Calculated properties

* V₃Ge in No. 123: r2SCAN+SOC DOS within ~0.2 eV of E_F 0.974 states/eV per atom, ⟨v_F⟩ 2.297 10⁵ m/s
* Mg₂Sc₆O in No. 225: HSE06 DOS within ~0.2 eV of E_F 0.660 states/eV per atom
* WNb₂C₃ in No. 38, lattice fixed to that of WMo₂C₃: HSE12s DOS within ~0.2 eV of E_F 0.428 states/eV per atom
* Sc4ZrRh in P4/mmm: PBEsol DOS within ~0.2 eV of E_F 1.291 states/eV per atom, shear modulus (VRH average) 31.33 GPa, E_Hill 82.40 GPa, elastic stiffness constant C11 120.7 GPa, elastic stiffness constant C12 50.83 GPa, elastic stiffness constant C13 60.51 GPa
* MgScPtAu in No. 216: rSCAN DOS within ~0.2 eV of E_F 0.471 states/eV per atom, ⟨v_F⟩ 8.281 10⁵ m/s
* SrAg5 in F-43m: PBEsol+D3 DOS within ~0.2 eV of E_F 0.507 states/eV per atom
* Cs₂Fe₄Se₃S in No. 38: PBEsol DOS within ~0.2 eV of E_F 0.406 states/eV per atom, shear modulus (VRH average) 43.21 GPa, E_Hill 105.0 GPa, polycrystalline Poisson's ratio ν (Hill average) 0.215, longitudinal sound velocity v_l (polycrystalline) 4.355 km/s, transverse sound velocity v_t of the polycrystalline aggregate 2.623 km/s
* PtNi₅ in No. 123, lattice fixed to that of CoNi₅: LDA DOS within ~0.2 eV of E_F 1.629 states/eV per atom, spin polarization ratio near the Fermi energy -69.89 %, largest atomic spin magnetic moment 0.624 μ_B
* Li₂In in No. 63: LDA DOS within ~0.2 eV of E_F 0.261 states/eV per atom
* L12 FePd3 in Pm-3m, at 2.5 GPa: HSE06 DOS within ~0.2 eV of E_F 0.356 states/eV per atom, spin polarization ratio near the Fermi energy -37.45 %, largest atomic spin magnetic moment 3.837 μ_B; vs expt.: FePd3 (Cu3Au type, Pm-3m) at ambient pressure: ordered moment = 2.86 μB (for Fe)
* Au₃AgZn₄ in No. 166, [0001], [112̄0] shear strain component = +1.12%: HSE03 DOS within ~0.2 eV of E_F 0.222 states/eV per atom, energy relative to the unstrained structure 0.143 meV atom⁻¹, τ 0.288 GPa
* Cr4N in Cmmm, at 7.5 GPa: mBEEF DOS within ~0.2 eV of E_F 1.112 states/eV per atom